DFT results

- cubic ScHf3N4 (No. 221): SCAN (remark: doubtful: it includes the strain energy of another functional's geometry) mixing enthalpy with respect to Fm-3m HfN and Fm-3m ScN -48.29 meV/atom